Simulation summary

r2SCAN gives Pt₂FeNi₂Si₂ in C2/m a density of 11.60 g/cm³, a mean nearest-neighbor separation of 2.371 Å, a cell length a of 8.131 Å, a cell parameter along the b axis of 3.720 Å, a unit-cell parameter c of 6.090 Å and a lattice parameter β (conventional cell) of 105.6 degrees.